{"formula": "Y₂RuFeSi₂", "sg": "#115", "case": "Pb replacing Si, 1 of 8 replaced", "xc": "HSE06 hybrid DFT", "DOS near EF (about ±0.4 eV) [states/eV per atom]": 0.475}
{"formula": "TaNb3S8", "sg": "Immm", "xc": "PET-OMAD-S (machine-learned potential)", "ΔHf [eV per atom]": -1.0}